With HSE06 hybrid DFT, we obtain for BaAg2GeS4 (I222, orthorhombic) an electronic part of the relative permittivity (εel) of 5.52, an optical refractive index of 2.35, a n_max − n_min of 0.167, a sub-gap reflectivity R of 0.162 and an αel of 27.4 Å³ per formula unit.
Calculations on Cd2OS (Cm, monoclinic) with r2SCAN meta-GGA yield an electronic part of the relative permittivity (εel) of 6.16, a vibrational part of the static dielectric constant of 5.09, an optical refractive index of 2.48, a n_max − n_min of 0.041, a sub-gap reflectivity R of 0.181 and an αel of 12.1 Å³ per formula unit.
Calculations on LaGa3(BO3)4 (R32, rhombohedral) with HSE06 hybrid DFT yield an electronic part of the relative permittivity (εel) of 3.27, an optical refractive index of 1.81, a n_max − n_min of 0.083, a sub-gap reflectivity R of 0.083 and an αel of 20.4 Å³ per formula unit.
With r2SCAN and r2SCAN+rVV10, we obtain for Ca4Te3S (P2/c) an electronic part of the relative permittivity (εel) of 5.68, a vibrational part of the static dielectric constant of 6.47, an optical refractive index of 2.38, a n_max − n_min of 0.006, a sub-gap reflectivity R of 0.167 and an αel of 34.5 Å³ per formula unit.
Calculations on BaAg2GeSe3S (Cm) with r2SCAN and r2SCAN+rVV10 (remark: has imaginary modes) yield an electronic part of the relative permittivity (εel) of 6.90, an optical refractive index of 2.63, a n_max − n_min of 0.288, a sub-gap reflectivity R of 0.201, an αel of 32.3 Å³ per formula unit and an ωLO,max of 393 cm^-1.
With r2SCAN and r2SCAN+rVV10, we obtain for Tl2HfSe3 (P21/m) an electronic part of the relative permittivity (εel) of 9.29, a vibrational part of the static dielectric constant of 16.5, an optical refractive index of 3.05, a n_max − n_min of 0.117, a sub-gap reflectivity R of 0.256 and an αel of 29.2 Å³ per formula unit.
With r2SCAN meta-GGA, we obtain for Pb2B2O5 (P1, triclinic) an electronic part of the relative permittivity (εel) of 4.17, a vibrational part of the static dielectric constant of 9.34, an optical refractive index of 2.04, a n_max − n_min of 0.076, a sub-gap reflectivity R of 0.117 and an αel of 14.9 Å³ per formula unit.
Calculations on Gd3FeAlS7 (P63, hexagonal) with r2SCAN and HSE06 yield an electronic part of the relative permittivity (εel) of 6.42, a vibrational part of the static dielectric constant of 9.71, an optical refractive index of 2.53, a n_max − n_min of 0.018, a sub-gap reflectivity R of 0.189 and an αel of 38.6 Å³ per formula unit.
With HSE06 hybrid DFT, we obtain for Ba2Ni(PO4)2 (P21/c, monoclinic) an electronic part of the relative permittivity (εel) of 2.84, an optical refractive index of 1.68, a n_max − n_min of 0.022, a sub-gap reflectivity R of 0.065 and an αel of 17.2 Å³ per formula unit.
With r2SCAN and r2SCAN+rVV10, we obtain for La3AlTe6 (Cmc21, orthorhombic) an electronic part of the relative permittivity (εel) of 7.95, a vibrational part of the static dielectric constant of 5.65, an optical refractive index of 2.82, a n_max − n_min of 0.076, a sub-gap reflectivity R of 0.227 and an αel of 59.7 Å³ per formula unit.
With r2SCAN meta-GGA, we obtain for Na5NbO5 (C2/c, monoclinic) an electronic part of the relative permittivity (εel) of 2.85, a vibrational part of the static dielectric constant of 4.65, an optical refractive index of 1.69, a n_max − n_min of 0.099, a sub-gap reflectivity R of 0.065 and an αel of 13.9 Å³ per formula unit.
With HSE06 hybrid DFT, we obtain for SrLa3Ni2O8 (Amm2, orthorhombic) an electronic part of the relative permittivity (εel) of 5.97, an optical refractive index of 2.44, a n_max − n_min of 0.385, a sub-gap reflectivity R of 0.176 and an αel of 27.6 Å³ per formula unit.